DFT results

Within rev-vdW-DF2 on r²SCAN+rVV10 geometries, one He atom in fluorosilicate glass (SiOF) with 7% F (modelled as Si36F8O68) (at one cell's lowest site, centred 3.16 Å from the nearest atom of the undisturbed glass, closest contact He to O 3.16 Å) (remark: not checked against measurements; the glass is a bond-switching model) is found to have a solution energy (from the free gas, negative if bound) of -0.06 eV.
Substitutional Au on the Cu site in copper dialuminide (CuAl2) in I4/mcm was studied in optB86b-vdW on r²SCAN geometries (remark: not checked against measurements), where its solution energy (against bulk Au and bulk Cu) equals -0.14 eV.
Within DFT (r2SCAN), O bound to the Ti vacancy in titanium disilicide (TiSi2) in Fddd (O next to 2 Si, including the vacancy's formation, O taken from H2O with release of H2, removed Ti referred to the pure element) (remark: not checked against measurements) is found to have a solution energy (without zero-point energy) of 4.00 eV and a solution energy (with zero-point energy) of 3.77 eV.
Within r²SCAN on r²SCAN+rVV10 geometries, one Kr atom in SiO2 (amorphous) (at one cell's lowest site, centred 3.26 Å from the nearest atom of the undisturbed glass, closest contact Kr to O 3.30 Å) (remark: not checked against measurements; a learned potential made the glass) is found to have a solution energy (from the free gas, negative if bound) of -0.07 eV.
Within DFT (r2SCAN), P in an interstitial position in titanium aluminide (TiAl) in P4/mmm (most stable site, P next to 4 Ti and 2 Al, P taken from PH3 with release of H2) (remark: not checked against measurements; run without spin, though r2SCAN would give the crystal moments) is found to have a solution energy (without zero-point energy) of 0.95 eV and a solution energy (with zero-point energy) of 0.79 eV.
Within DD-PBE0 on r²SCAN geometries, an added Ir atom in a-SiO2 (charge -1, Fermi level at mid-gap, mean over cells' lowest sites) (remark: not checked against measurements; a learned potential made the glass) is found to have a solution energy (against a free Ir atom) of 0.78 eV.
Within r²SCAN+rVV10, one N2 molecule in hydrogenated amorphous silicon carbonitride (SiCN:H) with 21% H (modelled as Si46N32C26H28) (at one cell's lowest site, centred 1.79 Å from the nearest atom of the undisturbed glass, closest contact N to H 2.41 Å) (remark: not checked against measurements; the glass is a bond-switching model; bonds of the glass change; for the intact gas, which may also react with the glass; counted from a lower form of the glass) is found to have a solution energy (from the free gas, negative if bound) of -0.24 eV and a zero-point correction to the solution energy of 0.02 eV.
Within DFT (r2SCAN), Cl in an interstitial position in palladium (Pd) in Fm-3m (most stable site, Cl next to 6 Pd, Cl taken from HCl with release of H2) (remark: not checked against measurements; run without spin, though r2SCAN would give the crystal moments) is found to have a solution energy (without zero-point energy) of 4.07 eV and a solution energy (with zero-point energy) of 4.08 eV.
Within optB86b-vdW on r²SCAN geometries, substitutional Ru on the N site in zirconium nitride (ZrN) in Fm-3m (remark: not checked against measurements) is found to have a solution energy (against bulk Ru and N2) of 7.18 eV.
One He atom in Si2N2O (amorphous) (at one cell's lowest site, centred 2.75 Å from the nearest atom of the undisturbed glass, closest contact He to O 2.76 Å) was studied in r²SCAN+rVV10 (remark: not checked against measurements; a learned potential made the glass), where its solution energy (from the free gas, negative if bound) equals -0.03 eV and its zero-point correction to the solution energy equals 0.03 eV.
Within r²SCAN on r²SCAN+rVV10 geometries, one Cl2 molecule in Si4O5N2 (amorphous) (at one cell's lowest site, centred 2.72 Å from the nearest atom of the undisturbed glass, closest contact Cl to O 2.82 Å) (remark: not checked against measurements; a learned potential made the glass; for the intact gas, which may also react with the glass) is found to have a solution energy (from the free gas, negative if bound) of 0.55 eV.
One NH3 molecule in a-C:H with a hydrogen content of 36 at.% (simulation cell C96H54) (at one cell's lowest site, centred 2.31 Å from the nearest atom of the undisturbed glass, closest contact H to H 2.04 Å) was studied in rev-vdW-DF2 on r²SCAN+rVV10 geometries (remark: not checked against measurements; the glass is a bond-switching model; for the intact gas, which may also react with the glass), where its solution energy (from the free gas, negative if bound) equals -0.27 eV.